Calculated properties

Au on Ru's site in amorphous Ru80P20, mean over sites; r²SCAN (remark: this method missed its lab check; a learned potential made the glass; sites were chosen for an easy hop of the host's atom); activation energy of the vacancy hop relative to that of Ru itself (difference in barriers minus vacancy binding): -0.77 eV
theta-alumina, complex of a N-for-O substitution and an Al monovacancy (NO–VAl), charge -1, spin 1/2, on the Al site with 4 O at a mean 1.77 Å and the O site with 3 Al at a mean 1.79 Å, about C1 symmetry, nucleus: Al with 5 O at 1.79 to 2.06 Å, part of the defect, 4.82 Å from the atom with the most spin; PBEsol on HSE06 geometries (remark: this charge is never the stable one; the isotropic part lacks core polarization); ²⁷Al isotropic hyperfine coupling constant: 0.02 MHz; ²⁷Al dipolar hyperfine coupling b (A∥ = a_iso + 2b): 0.14 MHz